First-principles data

Compound, Space group, Functional, Shear modulus [GPa], Young's modulus [GPa], measured
Ag2GaBS4, I-4, r2SCAN+rVV10, 17, 48, -
Ca2PtAg, P21/m, r2SCAN meta-GGA, 23, 61, -
TiSnB2O6, R-3, r2SCAN meta-GGA, 54, 142, -
SbO(AsO4), P212121, r2SCAN meta-GGA, 46, 112, -
Ti3Ca2O8, C2/m, r2SCAN+U, 60, 158, -
Cd2Sn2Bi3P, C2, r2SCAN+rVV10, 16, 43, -
Pd6MnMg2, P4_2/mnm, r2SCAN meta-GGA, 47, 126, -
TaSbO4, Pnna, r2SCAN meta-GGA, 52, 134, -
GaCaP, Pnma, r2SCAN meta-GGA, 37, 91, -
AgAsS, Pnma, r2SCAN+rVV10, 10, 29, -
Y4ZrN5, I4/mmm, r2SCAN meta-GGA, 137, 329, -
Au2SrGeSe4, I222, r2SCAN+rVV10, 10, 27, -
PdMg4Y, Cmcm, r2SCAN meta-GGA, 22, 57, -
θ-dinickel silicide, -, GGA-PBEsol, 67, 184, Ni2Si (Pnma): Young's modulus = 160.88 GPa
Sc6Ni2N, P21/c, r2SCAN meta-GGA, 34, 89, -
Rh3Mg2Sc, P4/mmm, r2SCAN meta-GGA, 66, 169, -
gold(I) sulfide, Pn-3m, r2SCAN meta-GGA, 5, 14, -
Pt8LaCaB2, P6/mmm, r2SCAN meta-GGA, 70, 186, -
MgSc3C4, Immm, r2SCAN meta-GGA, 115, 273, -
V8O, I4/mmm, r2SCAN meta-GGA, 83, 220, -
Sb8Te9, R-3m, r2SCAN meta-GGA, 15, 38, -
Ta2La3N6, I4/mmm, r2SCAN meta-GGA, 91, 231, -
scandium dioxide, C2/m, r2SCAN meta-GGA, 95, 244, -
Ir4La2LiGe3, P-4m2, r2SCAN meta-GGA, 50, 134, -
Cr2Yb2C3, C2/m, r2SCAN meta-GGA, 59, 153, -
BiPtBa, P-6m2, GGA-PBEsol, 18, 49, -
HfZr4N5, I4/m, r2SCAN meta-GGA, 158, 396, -
BiAl2Se4, P4/nnc, r2SCAN+rVV10, 21, 50, -
InZnBa, C2/m, r2SCAN meta-GGA, 13, 32, -
Hf3MgO, Cmcm, r2SCAN meta-GGA, 79, 194, -
Ba2CuSi2O7, P-421m, r2SCAN+U, 43, 113, -
As8Te3, R-3m, r2SCAN+D4, 25, 61, -